Computed values

RbHgGaF6 (P312), neutral F vacancy, 27-atom cell by PBEsol → calculated largest energy gap near the Fermi level 2.018 eV, calculated E_LUMO − E_HOMO 0.181 eV
MgZn4O5 (Immm), Ag substituting for Zn (site 2 of 2), 1 in 20 by WC → total spin magnetic moment of the cell 1 μB, maximum local spin moment 0.384 μB
rock-salt potassium bromide(001) surface (No. 225), 9.8 Å thick film by r2SCAN → ionization potential (IP) 6.3 eV [experimental value: KBr (Fm-3m): ionisation energy = 8.37 eV (photoelectric threshold)]
AgAlLa4Zn2(10-10) surface (No. 166), 4.6 Å thick film by r²SCAN+SOC (remark: doubtful: it includes the strain energy of another functional's geometry) → surface formation energy 0.9 J/m²
Au4CuInSn6 (R3), Li substituting for Au (site 1 of 4), 1 in 8 by HSE06 → substitution energy -0.2 eV
Ca2GaP3Pt7 (No. 22), S at the P position (4-fold site), site fraction 1/12 by HSE06 → density of states within about 0.4 eV of the Fermi energy 0.241 states/eV per atom
CdPb3S2Se2(10-10) surface (No. 166), 3.6 Å thick film by HSE06 → calculated band-gap energy 0.7 eV
CaCuSn (P31m), neutral Ca interstitial, 27-atom cell by HSE06 → density of states within about 0.4 eV of the Fermi energy 0.349 states/eV per atom
WSi2C3 (I-4m2), (100) surface, 9.3 Å film by LDA → density of states within about 0.2 eV of the Fermi energy 0.311 states/eV per atom
CuHfPd2(110) surface (No. 123), 9.4 Å thick film by r2SCAN (remark: doubtful) → density of states within about 0.2 eV of the Fermi energy 0.372 states/eV per atom
Al8Fe4Hf (No. 139), Pb at the Al position (12-fold site), site fraction 1/32 by BEEF-vdW → density of states within about 0.4 eV of the Fermi energy 0.517 states/eV per atom, spin polarization around the Fermi energy -22.01 %, total spin magnetic moment of the cell 18.96 μB, maximum local spin moment 1.368 μB
SC16 GaAs (Pa-3), Bi substituting for Ga, 1 in 16 by HSE06 → calculated largest energy gap near the Fermi level 0.475 eV, calculated E_LUMO − E_HOMO 0.475 eV [experimental value: undoped GaAs (ZnS type, F-43m): band gap = 1.35 eV (298 K)]